Calculated properties

## La6AuAg (C2/m), Cu substituting for Ag, 1 in 4
HSE06 hybrid DFT results
ΔE$_{sub}$: 0.14 eV

## chalcopyrite SnCdAs$_2$, iron substitutional on cadmium, 1 out of 8
r2SCAN meta-GGA results
ΔE$_{sub}$: 1.00 eV

## Pb$_3$La$_5$S (P6$_3$/mcm), gallium substitutional on lead, 1 out of 12
DFT (PBEsol) results
ΔE$_{sub}$: 0.76 eV

## Al$_6$Cu$_3$Ru (P3m1), cadmium substitutional on aluminum (site 1 of 6), 1 out of 18
PET-OMAD-S (machine-learned potential) results
ΔE$_{sub}$: 0.72 eV

## GaIn$_4$P$_2$As$_3$ (C2), cadmium substitutional on indium (next to 3 As and 1 P), 1 out of 12
HSE06 hybrid DFT results
remark: doubtful: it includes the strain energy of another functional's geometry
ΔE$_{sub}$: 1.27 eV

## Sn$_3$O$_4$ (P2$_1$/c), sodium substitutional on tin (3-fold site), 1 out of 12
PET-OMat-S (machine-learned potential) results
remark: doubtful: it includes the strain energy of another functional's geometry
ΔE$_{sub}$: 0.73 eV

## NiPdGe (P4/nmm), bismuth substitutional on palladium, 1 out of 8
LAK results
remark: doubtful: it includes the strain energy of another functional's geometry
ΔE$_{sub}$: 3.79 eV

## ScHf2NbO8 (C2), F substituting for O (4-fold site), 1 in 16
DFT-LDA results
remark: doubtful: it includes the strain energy of another functional's geometry
ΔE$_{sub}$: 0.25 eV